At the rigid-ion Morse (force field) level, SnGeO4 (Pmmm) shows a polycrystalline shear modulus in the Voigt-Reuss-Hill approximation of 130.2 GPa, a Young's modulus E in the Hill approximation of 331.7 GPa, a Hill-averaged Poisson ratio of 0.274, an aggregate compressional wave velocity V_P of 7.950 km/s, a polycrystalline shear wave velocity of 4.438 km/s and a Debye temperature Θ_D from the average sound velocity of 667.8 K.
According to DFT-PBE, Al4Ga4N5P3 (Pm) (remark: doubtful) has a polycrystalline shear modulus in the Voigt-Reuss-Hill approximation of 71.80 GPa, a Young's modulus E in the Hill approximation of 180.0 GPa, a Hill-averaged Poisson ratio of 0.253 and an empirically estimated Vickers hardness of 10.84 GPa.
At the MACE-MPA-0 (machine-learned potential) level, As2Ga5P2Sb (R3m) shows a polycrystalline shear modulus in the Voigt-Reuss-Hill approximation of 33.08 GPa, a Young's modulus E in the Hill approximation of 84.60 GPa, an elastic stiffness constant C11 of 110.4 GPa, an elastic stiffness constant C12 of 40.28 GPa, an elastic stiffness constant C13 of 36.43 GPa and an elastic stiffness constant C33 of 126.8 GPa.
According to PET-OMat-S (machine-learned potential), Ag5Bi (R32) has a polycrystalline shear modulus in the Voigt-Reuss-Hill approximation of 17.51 GPa, a Young's modulus E in the Hill approximation of 48.44 GPa, an elastic stiffness constant C11 of 85.35 GPa, an elastic stiffness constant C12 of 59.39 GPa, an elastic stiffness constant C13 of 57.10 GPa and an elastic stiffness constant C33 of 106.2 GPa.
According to PET-MAD-S 1.6 (machine-learned potential), CdHg3Te6Zn2 (P1) has a polycrystalline shear modulus in the Voigt-Reuss-Hill approximation of 16.35 GPa, a Young's modulus E in the Hill approximation of 43.40 GPa, a highest phonon frequency at q = 0 for the cell used in the calculation of 174.7 cm-1, a ΔH_mix relative to Cd2ZnTe3 (Cc) and Hg2ZnTe3 (Cc) of 0.302 meV/atom, a Hill-averaged Poisson ratio of 0.327 and an aggregate compressional wave velocity V_P of 3.065 km/s.
According to MACE-MPA-0 (machine-learned potential), Y2S3 (Pbcn) has a polycrystalline shear modulus in the Voigt-Reuss-Hill approximation of 24.83 GPa and a Young's modulus E in the Hill approximation of 66.69 GPa.
At the EAM (force field) level, Co3Fe2Ni2Pt (Fmm2) shows a polycrystalline shear modulus in the Voigt-Reuss-Hill approximation of 52.37 GPa, a Young's modulus E in the Hill approximation of 143.7 GPa, a highest phonon frequency at q = 0 for the cell used in the calculation of 313.4 cm-1 and a ΔH_mix relative to FePt2Ni (Pmm2) and FeCo2Ni (Pmm2) of -32.99 meV/atom.
At the PET-OMat-S (machine-learned potential) level, CoGeNiSi (Pmn2_1) shows a polycrystalline shear modulus in the Voigt-Reuss-Hill approximation of 66.44 GPa and a Young's modulus E in the Hill approximation of 175.2 GPa.
At the PET-OMat-S (machine-learned potential) level, N3Ti2Zr (C2/m) shows a polycrystalline shear modulus in the Voigt-Reuss-Hill approximation of 138.6 GPa, a Young's modulus E in the Hill approximation of 351.1 GPa, a Hill-averaged Poisson ratio of 0.266, an aggregate compressional wave velocity V_P of 8.509 km/s, a polycrystalline shear wave velocity of 4.802 km/s and a Debye temperature Θ_D from the average sound velocity of 725.3 K.
At the PET-OMat-S (machine-learned potential) level, Ca2Ge4HfMg2Sc (Amm2) shows a polycrystalline shear modulus in the Voigt-Reuss-Hill approximation of 49.07 GPa, a Young's modulus E in the Hill approximation of 118.3 GPa, a highest phonon frequency at q = 0 for the cell used in the calculation of 274.4 cm-1 and a ΔH_mix relative to CaMgHfGe2 (Cmmm) and CaMgScGe2 (Cmmm) of -3.023 meV/atom.
According to PET-OMat-S (machine-learned potential), Al3GaH12 (R-3m) has a polycrystalline shear modulus in the Voigt-Reuss-Hill approximation of 30.34 GPa, a Young's modulus E in the Hill approximation of 68.73 GPa, a highest phonon frequency at q = 0 for the cell used in the calculation of 1882 cm-1 and a ΔH_mix relative to AlH3 (Fd-3m) and GaH3 (Fd-3m) of 10.84 meV/atom.
According to SevenNet-0 (machine-learned potential), O6Sc2SnZn (R3) has a polycrystalline shear modulus in the Voigt-Reuss-Hill approximation of 55.10 GPa, a Young's modulus E in the Hill approximation of 147.8 GPa, an elastic stiffness constant C11 of 257.2 GPa, an elastic stiffness constant C12 of 138.8 GPa, an elastic stiffness constant C13 of 102.0 GPa and an elastic stiffness constant C33 of 211.5 GPa.
At the DFT-PBEsol level, NbP2Ta (Imm2) shows a polycrystalline shear modulus in the Voigt-Reuss-Hill approximation of 119.5 GPa, a Young's modulus E in the Hill approximation of 301.5 GPa and a Hill-averaged Poisson ratio of 0.262.
At the PET-OMAD-S (machine-learned potential) level, Al3GeRu4 (Im-3m) shows a polycrystalline shear modulus in the Voigt-Reuss-Hill approximation of 104.2 GPa, a Young's modulus E in the Hill approximation of 268.4 GPa, a highest phonon frequency at q = 0 for the cell used in the calculation of 351.4 cm-1, a ΔH_mix relative to RuGe (Pm-3m) and RuAl (Pm-3m) of -41.04 meV/atom, a Hill-averaged Poisson ratio of 0.288 and an aggregate compressional wave velocity V_P of 6.297 km/s.
According to PET-MAD-S 1.6+D3(BJ) (machine-learned potential), N4NbTa3 (Cmm2) has a polycrystalline shear modulus in the Voigt-Reuss-Hill approximation of 222.3 GPa, a Young's modulus E in the Hill approximation of 526.0 GPa and a Hill-averaged Poisson ratio of 0.183.
At the Stillinger-Weber (force field) level, Hg5Se4Te (I-4m2) shows a polycrystalline shear modulus in the Voigt-Reuss-Hill approximation of 17.22 GPa, a Young's modulus E in the Hill approximation of 46.23 GPa, an elastic stiffness constant C11 of 72.14 GPa, an elastic stiffness constant C12 of 32.71 GPa, an elastic stiffness constant C13 of 40.80 GPa and an elastic stiffness constant C33 of 67.12 GPa.
At the DFT-PBEsol level, Bi2MgNi2Ti (R3m) shows a polycrystalline shear modulus in the Voigt-Reuss-Hill approximation of 52.49 GPa, a Young's modulus E in the Hill approximation of 133.5 GPa, an elastic stiffness constant C11 of 167.8 GPa, an elastic stiffness constant C12 of 64.80 GPa, an elastic stiffness constant C13 of 61.60 GPa and an elastic stiffness constant C33 of 164.3 GPa.
At the DFT (LDA) level, Cd2SSe (P-4m2) shows a polycrystalline shear modulus in the Voigt-Reuss-Hill approximation of 16.54 GPa, a Young's modulus E in the Hill approximation of 45.71 GPa, an elastic stiffness constant C11 of 93.10 GPa, an elastic stiffness constant C12 of 43.04 GPa, an elastic stiffness constant C13 of 57.99 GPa and an elastic stiffness constant C33 of 76.54 GPa.
According to SevenNet-l3i5 (machine-learned potential), TaMoC2 (P-6m2) has a polycrystalline shear modulus in the Voigt-Reuss-Hill approximation of 154.0 GPa, a Young's modulus E in the Hill approximation of 390.4 GPa, an elastic stiffness constant C11 of 471.4 GPa, an elastic stiffness constant C12 of 190.9 GPa, an elastic stiffness constant C13 of 140.8 GPa and an elastic stiffness constant C33 of 643.8 GPa.
At the PET-OMat-S+D3(BJ) (machine-learned potential) level, Pb2Mg4I11Br (Pm) shows a polycrystalline shear modulus in the Voigt-Reuss-Hill approximation of 8.50 GPa, a Young's modulus E in the Hill approximation of 21.59 GPa, a highest phonon frequency at q = 0 for the cell used in the calculation of 277.1 cm-1, a ΔH_mix relative to PbMg2I6 (R3m) and PbMg2Br6 (R3m) of 1.519 meV/atom and a Hill-averaged Poisson ratio of 0.271.
At the DFT-PBEsol level, Mg4ZnO5 (C2/m) shows a polycrystalline shear modulus in the Voigt-Reuss-Hill approximation of 112.2 GPa and a Young's modulus E in the Hill approximation of 274.7 GPa.
At the SevenNet-0 (machine-learned potential) level, In2ScGaAl4O12 (P1) shows a polycrystalline shear modulus in the Voigt-Reuss-Hill approximation of 32.90 GPa, a Young's modulus E in the Hill approximation of 89.68 GPa, a highest phonon frequency at q = 0 for the cell used in the calculation of 740.0 cm-1, a ΔH_mix relative to InGaAl2O6 (Cm) and InScAl2O6 (Cm) of 5.362 meV/atom, a Hill-averaged Poisson ratio of 0.363 and an aggregate compressional wave velocity V_P of 5.704 km/s.
According to SevenNet-l3i5 (machine-learned potential), HfZrSnGeO8 (Pm) has a polycrystalline shear modulus in the Voigt-Reuss-Hill approximation of 91.57 GPa, a Young's modulus E in the Hill approximation of 237.7 GPa, a highest phonon frequency at q = 0 for the cell used in the calculation of 748.2 cm-1, a ΔH_mix relative to HfSn2GeO8 (P2/m) and HfZr2GeO8 (P2/m) of -2.417 meV/atom, a Hill-averaged Poisson ratio of 0.298 and an aggregate compressional wave velocity V_P of 6.874 km/s.
According to PET-MAD-S 1.6 (machine-learned potential), As3Ca2Mg4N (Cm) has a polycrystalline shear modulus in the Voigt-Reuss-Hill approximation of 34.33 GPa, a Young's modulus E in the Hill approximation of 83.94 GPa, a highest phonon frequency at q = 0 for the cell used in the calculation of 428.7 cm-1, a ΔH_mix relative to CaMg2N2 (P-3m1) and CaMg2As2 (P-3m1) of 110.8 meV/atom, a Hill-averaged Poisson ratio of 0.223 and an aggregate compressional wave velocity V_P of 5.408 km/s.